LDA predicts that TiV2Nb2Cr2 [C2/m] has a density of states within about 0.4 eV of the Fermi level of 1.167 states/eV per atom.